Zr3VTa6Si8 (space group P1); MACE-MPA-0 (machine-learned potential); shear modulus (Hill average) 99.27 GPa; Young's modulus (Hill average) 252.0 GPa; Poisson's ratio (Hill average) 0.269; longitudinal speed of sound in a polycrystal 5.861 km/s; transverse speed of sound in a polycrystal 3.293 km/s; elastic Debye temperature 428.7 K
TiNi5 (space group Cmmm); PET-OMat-S (machine-learned potential); shear modulus (Hill average) 82.31 GPa; Young's modulus (Hill average) 216.2 GPa; Poisson's ratio (Hill average) 0.313; longitudinal speed of sound in a polycrystal 6.037 km/s; transverse speed of sound in a polycrystal 3.149 km/s; elastic Debye temperature 466.3 K
Li2CdIn (space group F-43m); PET-OMAD-S (machine-learned potential); shear modulus (Hill average) 21.02 GPa; Young's modulus (Hill average) 53.86 GPa; elastic constant C11 50.13 GPa; elastic constant C12 36.41 GPa; elastic constant C44 42.50 GPa; Poisson's ratio (Hill average) 0.281
MnPd4Ag (space group P-1); MACE-MPA-0 (machine-learned potential); shear modulus (Hill average) 45.92 GPa; Young's modulus (Hill average) 123.7 GPa; highest zone-centre vibration of the computed cell 198.1 cm⁻¹; Poisson's ratio (Hill average) 0.347; longitudinal speed of sound in a polycrystal 4.357 km/s; transverse speed of sound in a polycrystal 2.109 km/s
LaGaO3 (lanthanum gallate) (space group Imma); DFT (r2SCAN); shear modulus (Hill average) 65.21 GPa; Young's modulus (Hill average) 175.2 GPa; Poisson's ratio (Hill average) 0.343; longitudinal speed of sound in a polycrystal 6.150 km/s; transverse speed of sound in a polycrystal 3.003 km/s
Pt5Ni7 (space group Pmmm); MACE-MPA-0 (machine-learned potential); shear modulus (Hill average) 82.07 GPa; Young's modulus (Hill average) 219.1 GPa; energy relative to the P2 structure 0.51 meV/atom; Poisson's ratio (Hill average) 0.335; longitudinal speed of sound in a polycrystal 4.756 km/s; transverse speed of sound in a polycrystal 2.369 km/s
TaCu (space group Cmme), with the lattice vectors of TaAu; MACE-MPA-0 (machine-learned potential); shear modulus (Hill average) 22.30 GPa; Young's modulus (Hill average) 57.89 GPa; Poisson's ratio (Hill average) 0.298; longitudinal speed of sound in a polycrystal 2.621 km/s; transverse speed of sound in a polycrystal 1.406 km/s; elastic Debye temperature 178.4 K
BaSnO3 (barium stannate) (space group R-3); rigid-ion Morse (force field); shear modulus (Hill average) 44.00 GPa; Young's modulus (Hill average) 115.2 GPa; elastic constant C11 179.7 GPa; elastic constant C12 83.62 GPa; elastic constant C13 59.85 GPa; elastic constant C33 146.6 GPa; vs experiment: BaSnO3 (cubic, Pm-3m): shear modulus = 99.9 GPa (ceramic), Young's modulus = 244 GPa (ceramic, 298 K, about 95% dense)
Na3NO3Se (space group R3c), with the lattice vectors of Ag3NO3Se; DFT (PBEsol); shear modulus (Hill average) 14.25 GPa; Young's modulus (Hill average) 37.56 GPa; elastic constant C11 40.52 GPa; elastic constant C12 24.21 GPa; elastic constant C13 29.49 GPa
TiAg2Al (space group Fm-3m); PET-OMat-S (machine-learned potential); shear modulus (Hill average) 26.80 GPa; Young's modulus (Hill average) 74.64 GPa; elastic constant C11 122.0 GPa; elastic constant C12 112.9 GPa; elastic constant C44 68.99 GPa; Poisson's ratio (Hill average) 0.393
Hf2PdNiSi4 (space group Pm); PET-OMat-S (machine-learned potential); shear modulus (Hill average) 50.39 GPa; Young's modulus (Hill average) 134.5 GPa; Poisson's ratio (Hill average) 0.334; longitudinal speed of sound in a polycrystal 4.917 km/s; transverse speed of sound in a polycrystal 2.453 km/s; elastic Debye temperature 327.0 K
Sn2Ge5Se3Te4 (space group Cm); SevenNet-l3i5 (machine-learned potential); shear modulus (Hill average) 11.50 GPa; Young's modulus (Hill average) 30.68 GPa; Poisson's ratio (Hill average) 0.334; longitudinal speed of sound in a polycrystal 2.864 km/s; transverse speed of sound in a polycrystal 1.431 km/s; elastic Debye temperature 156.6 K
Mg4TaAg5 (space group P4/mmm); PET-OMat-S (machine-learned potential); shear modulus (Hill average) 26.86 GPa; Young's modulus (Hill average) 71.96 GPa; elastic constant C11 106.3 GPa; elastic constant C12 49.53 GPa; elastic constant C13 70.83 GPa; elastic constant C33 79.09 GPa
RaSr2Pb6As6 (space group P-31m); PET-MAD-S 1.6 (machine-learned potential); shear modulus (Hill average) 7.44 GPa; Young's modulus (Hill average) 20.86 GPa; elastic constant C11 48.63 GPa; elastic constant C12 40.24 GPa; elastic constant C13 23.91 GPa; elastic constant C33 46.55 GPa
WNb3C2N2 (space group P3m1); SevenNet-l3i5 (machine-learned potential); shear modulus (Hill average) 144.0 GPa; Young's modulus (Hill average) 370.3 GPa; elastic constant C11 452.6 GPa; elastic constant C12 192.4 GPa; elastic constant C13 164.4 GPa; elastic constant C33 668.5 GPa
CuInSn (space group R-3m); PET-OMat-S (machine-learned potential); shear modulus (Hill average) 21.17 GPa; Young's modulus (Hill average) 56.37 GPa; elastic constant C11 81.40 GPa; elastic constant C12 42.58 GPa; elastic constant C13 42.69 GPa; elastic constant C33 82.47 GPa